crystal; symmetry; system; theory; remark; result
NbReMo2Se8; Pmm2; +3% biaxial strain in the (010) plane; r²SCAN+rVV10; without LO-TO splitting; highest phonon wavenumber at q = 0 (without LO–TO splitting) 312 cm⁻¹
Zn2Mg2SeTe3; R3m, #160; uniaxial [11-20] strain of +2%; PBEsol; -; volume per atom 29.0 Å³ per atom
IrCu2Al; P2/m, #10; -; r²SCAN+SOC; -; formation energy -0.34 eV/atom
CsRbZnSe; F-43m; -; r²SCAN+D3(BJ)-ATM; -; volume per atom 36.4 Å³ per atom